C10H12O4 (P21) by r2SCAN+rVV10 → hole mass (at 2° from a) 5.6 m_e, hole mass (at 2° from the normal to the ab plane) 11 m_e, hole mass (along b) 19 m_e
La6IrO12 (R-3) by r²SCAN → hole mass (in the ab plane) 14 m_e, hole mass (along c) 27 m_e
Li2BaGeTeSe3 (Cm) by r2SCAN+rVV10 → hole mass (at 15° from [101]) 0.51 m_e, hole mass (along b) 0.74 m_e, hole mass (at 2° from [10−1]) 1.5 m_e
Cm4VO4Se4 (C2/m) by r²SCAN → hole mass (at 6° from the normal to the bc plane) 1.3 m_e, hole mass (along b) 1.6 m_e, hole mass (at 6° from c) 15 m_e
CsTm5Te8 (C2/m) by r2SCAN+rVV10 → hole mass (along b) 0.33 m_e, hole mass (at 4° from the normal to the bc plane) 0.42 m_e, hole mass (at 4° from c) 2.0 m_e
Ba3As2O6 (P-1) by r²SCAN → hole mass (at 11° from [111]) 7.7 m_e, hole mass (at 9° from [01−1]) 12 m_e, hole mass (at 12° from a) 27 m_e
Rb2TcCl2F4 (C2/m) by r²SCAN → hole mass (along b) 7.8 m_e
NaMnBi (P4/nmm) by r2SCAN+rVV10 → hole mass (in the ab plane) 0.33 m_e, hole mass (along c) 3.4 m_e
Cs3PbCd2F9 (P-3m1) by r²SCAN → hole mass (in the ab plane) 1.2 m_e, hole mass (along c) 1.4 m_e
CsNiScF6 (Imma) by r2SCAN+U → hole mass (along a) 1.9 m_e
Ca2FeVO6 (P21/c) by r2SCAN+U → hole mass (at 2° from the normal to the ab plane) 2.5 m_e, hole mass (along b) 3.7 m_e, hole mass (at 2° from a) 4.8 m_e
KCO2N3 (P21/c) by r²SCAN → hole mass (at 5° from c) 5.8 m_e, hole mass (along b) 6.1 m_e
KSbBr4 (C2/c) by r2SCAN+rVV10 → hole mass (at 2° from [10−1]) 1.7 m_e, hole mass (along b) 3.8 m_e, hole mass (at 10° from [101]) 7.1 m_e
NaAu(SO4)2 (P21/c) by r²SCAN → hole mass (along [10−1]) 4.1 m_e, hole mass (along b) 6.6 m_e, hole mass (at 20° from the normal to the bc plane) 14 m_e
Pb3Bi2Te2Se4 (R-3m) by r2SCAN+rVV10 → hole mass (in the ab plane) 0.17 m_e, hole mass (along c) 0.32 m_e
C12H11FO4S (P-1) by r2SCAN+rVV10 → hole mass (at 7° from a) 3.3 m_e, hole mass (at 3° from c) 15 m_e
RbTlSiS3 (C2/m) by r2SCAN+rVV10 → hole mass (along b) 0.54 m_e, hole mass (at 17° from c) 2.1 m_e, hole mass (at 17° from the normal to the bc plane) 2.8 m_e
K3Nb3Si2O13 (P-62c) by r²SCAN → hole mass (in the ab plane) 16 m_e, hole mass (along c) 1.7 m_e
nickel hydrazinium sulfate (Ni(N2H5)2(SO4)2) (P-1) by r2SCAN+U+rVV10 → hole mass (at 3° from [101]) 1.9 m_e, hole mass (at 21° from b) 27 m_e, hole mass (at 22° from [11−1]) 44 m_e
germanium selenide (GeSe) (Cmcm) by r2SCAN+rVV10 → hole mass (along c) 0.081 m_e, hole mass (along a) 0.092 m_e, hole mass (along b) 1.0 m_e
RbBi3O4I2 (Amm2) by r²SCAN → hole mass (along a) 0.70 m_e, hole mass (along b) 0.76 m_e
Na3MnSiO4(CO3) (P21/m) by r2SCAN+U → hole mass (along b) 4.1 m_e, hole mass (along a) 46 m_e
C21H16ClNO (P-1) by r2SCAN+rVV10 → hole mass (at 21° from [11−1]) 6.6 m_e, hole mass (at 14° from [1−11]) 8.2 m_e, hole mass (at 9° from [1−1−1]) 40 m_e
Pb2Cu2Cl7 (C2/m) by r2SCAN+rVV10 → hole mass (at 13° from [10−1]) 2.3 m_e, hole mass (at 5° from [101]) 4.9 m_e, hole mass (along b) 23 m_e